[r2SCAN meta-GGA] Sn6In2CuAu3 (10-10) surface (space group P-3m1, no. 164), 3.8 Å film: near-Fermi-level density of states (DOS, window half-width ≈ 0.2 eV) = 0.555 states/eV per atom